Calculated properties

formula	space group	case	method	mean strain normal to the load axis [%]
RuFe2Ni	#123	under uniaxial strain of +3% in the [001] direction	PBEsol	-1.034
SnSSe	#160	under uniaxial strain of -0.8% in the [1-100] direction	PBEsol	0.185
hexagonal GaP	-	under uniaxial strain of -0.8% in the [0001] direction	PBEsol	0.137
Ca2TiSiO6	#123	under uniaxial strain of -0.75% in the [001] direction	PBE	0.184
β-Pt2Si	-	under uniaxial strain of +2.4% in the [0001] direction	r2SCAN	-0.838
TaNbV2O10	P4	+0.8% uniaxial strain along [001]	PBEsol	-0.156
HfTe2	P-3m1	-1.2% uniaxial strain along [0001]	PBE+D3(BJ)	0.178
Mn2Co3Ni3	#115	under uniaxial strain of +2% in the [001] direction	PBE	-0.619
tetragonal PbTiO3	-	under uniaxial strain of -0.8% in the [110] direction	PBEsol	0.724
InGaAsSb	R3m	+1.5% uniaxial strain along [11-20]	PBEsol	-0.399
CdZnS2	#156	under uniaxial strain of -1% in the [0001] direction	PBEsol	0.322
ScTaSbP	#187	under uniaxial strain of -2.4% in the [1-100] direction	PBEsol	0.812
Fe2CoNi	#119	under uniaxial strain of -1.2% in the [110] direction	PBEsol	0.349
HfZr3O8	#115	under uniaxial strain of +1.2% in the [001] direction	PBE	-0.118
CdHgZn2Te4	#82	under uniaxial strain of +2.25% in the [110] direction	PBEsol	-0.716
NaInSe2	#166	under uniaxial strain of +1.2% in the [1-100] direction	PBEsol	-0.323
Co2Ag3Cu11	#156	under uniaxial strain of -2.4% in the [0001] direction	LDA	0.702
MoAl5	P6322	-1% uniaxial strain along [0001]	r2SCAN	0.191
RhCo3Ni4Al8	P4/mmm	+2.4% uniaxial strain along [001]	LDA	-0.991
Ru2Co2PtAl5	#99	under uniaxial strain of +2.4% in the [001] direction	PBE	-0.722
15R-ZnS	R3m	+1% uniaxial strain along [1-100]	PBE	-0.281
Ag2CuAl	#156	under uniaxial strain of +0.8% in the [11-20] direction	PBEsol	-0.262
t-Te	-	under uniaxial strain of +0.8% in the [11-20] direction	PBE+D3(BJ)	-0.212
PtNi3Al4	#123	under uniaxial strain of -1.5% in the [110] direction	PBEsol	0.563